Computed values

Q: What does rev-vdW-DF2 give for Ru(CH2CHCHCH) on the (0001) surface of ruthenium?
A: The shortest Ru(adsorbate)–Ru(surface) bond length is 2.32 Å, the minimum adsorbate–surface C–Ru distance is 2.04 Å, the minimum adsorbate–surface H–Ru distance is 1.93 Å, the intra-adsorbate C–H bond length is 1.17 Å, the longest carbon-carbon bond length in the adsorbate is 1.47 Å and the length of the longest Ru-C bond within the adsorbed species is 2.22 Å.